Simulation summary

We ran r2SCAN on Fe2CoGe (space group F-43m) and found that its volume per atom is 11.5 A^3/atom.

We ran r2SCAN on Rb$_2$Y$_3$BO$_4$N$_2$ (space group P6$_3$/mmc, no. 194) and found that its volume per atom is 16.1 A^3/atom.